Computed values

PBEsol ΔSCF on r²SCAN geometries run on TaN(001)/a-HfO2/TaN(001) MIM structure with 4.8 added oxygen atoms per nm², O atom (bonded to 2 Ta at 2.01 to 2.09 Å and 1 Hf at 2.14 Å; 1.7 Å into the amorphous HfO2 from the electrode's outer plane) in a stack (remark: atoms' shifts narrowly missed their lab check; one small model of the interface; the stack has a lower, rebuilt form; the oxide's binding energies are probably too high) finished: oxygen 1s photoelectron binding energy Eb below the Fermi level, calibrated to one experimental reference line = 530.81 eV
ωB97M-V/SMD//B3LYP-D4 run on cleavage of the Zr-O bond in Zr(OH)3-OSi(OH)3 (a model cluster for Zr silicate) by aqueous HF, 3 further explicit waters, etchant at 1 mol/L, a path on which the metal first binds the new group (remark: this method missed its lab check; includes the metal's uptake of water; the metal may hold too few waters; forms with a further bridge, which can be much lower, were left out) finished: ΔG(separated reactants → product complex) at 25 °C = -58.5 kJ/mol
RPBE ΔSCF on r²SCAN+rVV10 geometries run on Mo(110) surface with a 1/2 ML (2×1) oxygen overlayer in threefold sites, O atom (bonded to C, and to 2 Mo of the surface) of intact adsorbed CF3COOH, coverage 0.89 per nm² (remark: its lab check passed, but had no case like this; at best metastable, as a reacted form is lower) finished: binding energy of the O 1s photoemission line (zero at the Fermi level, calibrated using one measured line) = 532.78 eV
HSE06 ΔSCF on r²SCAN+rVV10 geometries run on β-Si3N4(0001) with 6.0 F and 6.0 NH per nm², C atom (in C2H6Al; bonded to 3 H and Al; one of 2 alike) of reacted AlMe3 (split into C2H6AlF (with F from the slab, with no bond to the surface) and CH3 (on Si)), coverage 0.67 per nm² (remark: not checked against measurements; other products may be lower) finished: C 1s core-electron binding energy shift (ΔCEBE) relative to C attached to 3 H and Al in an isolated Al(CH3)3 molecule = -0.12 eV
HSE06 on r²SCAN+rVV10 geometries run on polar orthorhombic (Pca21) Hf0.5Zr0.5O2 with Y on 6.25% of the cation sites and F on 3.12% of the anion sites, stress-free, one quasi-random Hf15Zr15Y2O62F2 cell, uniform polarization reversal through the tetragonal structure finished: calculated band gap (at the transition state) = 5.96 eV
RPBE on rescaled rev-vdW-DF2 geometries run on substitutional N at a top-layer Al site of the Al-terminated θ-CuAl2(001) surface, N relaxes off the site (remark: the same calculation in rev-vdW-DF2 missed its lab check on pure metals) finished: N-on-Al defect formation energy E_f (chemical potentials: gas-phase NH3 − 3/2 H2 for N, elemental solid for Al) = 0.94 eV
transition-state theory with Eckart tunneling on PBE0-D3(BJ)//ωB97X-D3(BJ) run on gas-phase formation of NbF4I and SiH2FI from NbF5 and SiH2I2 via ligand exchange (remark: not checked against measurements) finished: decadic logarithm of the reaction rate constant in cm³ per molecule per second at 100 °C in the high-pressure limit = -22.3, decadic logarithm of the reaction rate constant in cm³ per molecule per second at 200 °C in the high-pressure limit = -20.7, decadic logarithm of the reaction rate constant in cm³ per molecule per second at 300 °C in the high-pressure limit = -19.6, decadic logarithm of the reaction rate constant in cm³ per molecule per second at 400 °C in the high-pressure limit = -18.9
r²SCAN run on a-HfO2/a-InGa3Zn2O8 interface with a nearby oxygen vacancy, 1.0 Å into the amorphous HfO2 from interface 1, total charge 0, reaction: the O vacancy + H2 → 2 H on its cations (remark: one path at one site in one model; the H2 is bound to the site; the reactants have a lower arrangement; not checked against measurements) finished: forward energy barrier = 0.05 eV, energy difference between final and initial states, E_f − Ei = -1.50 eV